DFT results

Crystal  Symmetry  Method  Result  experiment
BaZnO2  Fd-3m  r2SCANh  formation energy from the elements -1.44 eV/atom  -
FeNbO4  I41md  DFT (r2SCAN)  density ρ 5.31 g/cm³; decomposition energy (negative if stable) 31 meV per atom; cohesive energy of the solid 6.10 eV/atom  -
RbAlSe2  I-42d  DFT (r2SCAN)  r2SCAN electronic dielectric constant 4.32  -
Sc2S3  Fddd  DFT (r2SCAN)  density ρ 2.89 g/cm³; decomposition energy (negative if stable) -126 meV per atom; cohesive energy of the solid 5.58 eV/atom  density = 2.89 g/cm³ (Sc2S3 type, orthorhombic, 298 K), cohesive energy = 5.71 eV per atom (heats of formation)
CsCr2S2  I4/mmm  DFT (PBE)  net magnetization 0.00 μ_B/atom  -
CrVO3  R-3  r2SCAN+rVV10  net magnetization 0.00 μ_B/atom  -
Rb2AuP  Cmcm  DFT (PBE)  net magnetization 0.00 μ_B/atom  -
Eu2Cu6P5  I4/mmm  DFT (r2SCAN)  formation energy from the elements -0.59 eV/atom  -
VIrSi  F-43m  DFT (r2SCAN)  density ρ 9.67 g/cm³; decomposition energy (negative if stable) 62 meV per atom; cohesive energy of the solid 6.23 eV/atom  -
K2Fe3U2O10  P1  r2SCAN+U  average volume per atom 14.6 Å³ per atom  -
K3InBr4  I4/mmm  r2SCAN+rVV10  average volume per atom 35.0 Å³ per atom  -
Li2Be2O3  Pnnm  DFT (r2SCAN)  modulus of rigidity 89.9 GPa; E-modulus 226 GPa  -
Pd4Pt3Cu4  R-3m  DFT (r2SCAN)  formation energy from the elements -0.11 eV/atom  -
A15 Ti3Ir  Pm-3n  DFT (r2SCAN)  density ρ 8.90 g/cm³; decomposition energy (negative if stable) -29 meV per atom; cohesive energy of the solid 5.91 eV/atom; electronic density of states at the Fermi level N(EF) 0.94 per eV per atom  -
Be3Ga2B2S9  P1  DFT (r2SCAN)  average volume per atom 16.6 Å³ per atom  -
Na2PtSe2  Cmc21  r2SCAN+rVV10  net magnetization 0.00 μ_B/atom  -